At the transition-state theory on rev-vdW-DF2//r2SCAN+rVV10 level, the reaction [C4H9O3P]H* + Ru(EtCp)(dmpd) → [C4H9O3P]Ru(EtCp)* + Hdmpd (Ru(EtCp)(dmpd) = (2,4-dimethylpentadienyl)(ethylcyclopentadienyl)ruthenium) at a full inhibitor layer of butylphosphonic acid (bound by BuPO3H2 + OH* → PC4H10O3* + H2O; 3.4 per nm²), less one molecule per cell, on amorphous SiO2 with 4.1 OH per nm² (1.45 nm² cell, gas at 10 Pa) (remark: not checked against measurements; from a constrained structure, not a true saddle; one patch of a glass that a learned potential made; the slab has a lower form; with estimated vibrations) shows a log10 of the net rate per site in s⁻¹ at 150 °C, ignoring competing reactions of -4.0, a log10 of the net rate per site in s⁻¹ at 250 °C, ignoring competing reactions of -3.1 and a log10 of the net rate per site in s⁻¹ at 350 °C, ignoring competing reactions of -2.8.